At the r2SCAN shifted to the HSE06 gap level, Y₂MoO₆ in No. 142 shows a static index of refraction (electronic only) of 2.12, a clamped-ion dielectric permittivity ε(∞) of 4.48, a 589 nm refractive index of 2.18, a long-wavelength birefringence of 0.080, a birefringence at 589 nm of 0.090 and an Abbe no. of 26.

According to r2SCAN shifted to the HSE06 gap, InP₄N₇ in No. 31 has a static index of refraction (electronic only) of 2.19, a clamped-ion dielectric permittivity ε(∞) of 4.78, a 589 nm refractive index of 2.26, a long-wavelength birefringence of 0.051, a birefringence at 589 nm of 0.060 and an Abbe no. of 24.

At the r2SCAN+rVV10 shifted to the HSE06 gap level, CsRb₂CuO₂ in No. 58 shows a static index of refraction (electronic only) of 1.83, a clamped-ion dielectric permittivity ε(∞) of 3.37, a 589 nm refractive index of 1.90, a long-wavelength birefringence of 0.011, a birefringence at 589 nm of 0.017 and an Abbe no. of 18.

According to r2SCAN shifted to the HSE06 gap, ZrAl₂B₂₈ in No. 1 has a static index of refraction (electronic only) of 3.74, a clamped-ion dielectric permittivity ε(∞) of 14.0, a 589 nm refractive index of 3.35, a long-wavelength birefringence of 0.185, a birefringence at 589 nm of 0.262 and a direct-transition absorption onset at α = 1 × 10⁴ cm⁻¹ of 0.68 eV.

At the r2SCAN+U shifted to the HSE06 gap level, RbCaCeBr₆ in No. 163 shows a static index of refraction (electronic only) of 1.60, a clamped-ion dielectric permittivity ε(∞) of 2.55, a 589 nm refractive index of 1.61, a long-wavelength birefringence of 0.013, a birefringence at 589 nm of 0.014 and an Abbe no. of 50.

At the r2SCAN+U shifted to the HSE06 gap level, FeSeO4 in Cmcm shows a static index of refraction (electronic only) of 1.87, a clamped-ion dielectric permittivity ε(∞) of 3.49, a 589 nm refractive index of 1.91, a long-wavelength birefringence of 0.027, a birefringence at 589 nm of 0.027 and a direct-transition absorption onset at α = 1 × 10⁴ cm⁻¹ of 3.50 eV.

According to r2SCAN+rVV10 shifted to the HSE06 gap, Rb₂SrPuBr₈ in No. 10 has a static index of refraction (electronic only) of 1.80, a clamped-ion dielectric permittivity ε(∞) of 3.23, a 589 nm refractive index of 1.73, a long-wavelength birefringence of 0.059, a birefringence at 589 nm of 0.193 and a direct-transition absorption onset at α = 1 × 10⁴ cm⁻¹ of 1.76 eV.

At the r2SCAN+rVV10 shifted to the HSE06 gap level, C₁₂H₈B₂I₂ in No. 12 shows a static index of refraction (electronic only) of 2.06, a clamped-ion dielectric permittivity ε(∞) of 4.24, a 589 nm refractive index of 2.25, a long-wavelength birefringence of 0.531, a birefringence at 589 nm of 0.728 and a direct-transition absorption onset at α = 1 × 10⁴ cm⁻¹ of 2.48 eV.

According to r2SCAN+U shifted to the HSE06 gap, ZnNiAs₂O₇ in No. 14 has a static index of refraction (electronic only) of 1.82, a clamped-ion dielectric permittivity ε(∞) of 3.32, a 589 nm refractive index of 1.85, a long-wavelength birefringence of 0.058, a birefringence at 589 nm of 0.061 and an Abbe no. of 40.

According to r2SCAN+rVV10 shifted to the HSE06 gap, LiC₅H₃O₄N₂·H₂O in No. 1 has a static index of refraction (electronic only) of 1.72, a clamped-ion dielectric permittivity ε(∞) of 2.95, a 589 nm refractive index of 1.76, a long-wavelength birefringence of 0.476, a birefringence at 589 nm of 0.541 and an Abbe no. of 22.

At the r2SCAN+rVV10 shifted to the HSE06 gap level, C₄₀H₂₄N₂Ni₂O₁₀ in No. 2 shows a static index of refraction (electronic only) of 1.73, a clamped-ion dielectric permittivity ε(∞) of 2.98, a 589 nm refractive index of 1.77, a long-wavelength birefringence of 0.242, a birefringence at 589 nm of 0.268 and an Abbe no. of 22.

At the r2SCAN+rVV10 shifted to the HSE06 gap level, RbKPuBr₆ in No. 163 shows a static index of refraction (electronic only) of 1.75, a clamped-ion dielectric permittivity ε(∞) of 3.08, a 589 nm refractive index of 1.84, a long-wavelength birefringence of 0.039, a birefringence at 589 nm of 0.068 and a direct-transition absorption onset at α = 1 × 10⁴ cm⁻¹ of 2.53 eV.

According to r2SCAN+rVV10 shifted to the HSE06 gap, C₈H₁₆CuIN₂ in No. 20 has a static index of refraction (electronic only) of 1.68, a clamped-ion dielectric permittivity ε(∞) of 2.81, a 589 nm refractive index of 1.70, a long-wavelength birefringence of 0.072, a birefringence at 589 nm of 0.082 and an Abbe no. of 40.

According to r2SCAN+rVV10 shifted to the HSE06 gap, K₅CoPoO₂ in No. 123 has a static index of refraction (electronic only) of 1.88, a clamped-ion dielectric permittivity ε(∞) of 3.54, a 589 nm refractive index of 2.09, a long-wavelength birefringence of 0.064, a birefringence at 589 nm of 0.276 and a direct-transition absorption onset at α = 1 × 10⁴ cm⁻¹ of 2.17 eV.

At the r2SCAN+rVV10 shifted to the HSE06 gap level, CH₄O₂N₂ in No. 19 shows a static index of refraction (electronic only) of 1.61, a clamped-ion dielectric permittivity ε(∞) of 2.59, a 589 nm refractive index of 1.62, a long-wavelength birefringence of 0.068, a birefringence at 589 nm of 0.072 and an Abbe no. of 61.

According to r2SCAN+rVV10 shifted to the HSE06 gap, C₆H₈Cl₂CuN₂ in No. 12 has a static index of refraction (electronic only) of 1.81, a clamped-ion dielectric permittivity ε(∞) of 3.27, a 589 nm refractive index of 1.85, a long-wavelength birefringence of 0.156, a birefringence at 589 nm of 0.175 and an Abbe no. of 22.